DFT results

amorphous SiO2 carrying 2.1 O-bound trimethylsilyl groups and 2.1 OH on each square nanometer, etch step (*O)3Si(OSi(CH3)3) + HF(g) + H2O(g) → (*O)3SiF + H2O(g) + Si(CH3)3(OH)(g) (HF replacing OSi(CH3)3, with H2O as the proton's relay), at the Si that starts bonded to O at 1.59, O at 1.61, O at 1.65 and O at 1.65 Å, whose 1.59 Å bond breaks, 1.45 nm² cell by r2SCAN+rVV10 (remark: one patch of a glass that a learned potential made; one site of one small amorphous model; the product has a lower form) => length of the newly formed Si–F bond in the product 1.57 angstrom